We ran r2SCAN+rVV10 on a cluster of 4 Co atoms on Si(111) with each top Si atom bonded to one CH3 (remark: this method missed its lab check; reactions weren't searched for, so a lower one may exist) and found that its energy of a form that breaks surface bonds, relative to the lowest intact form is 0.82 eV.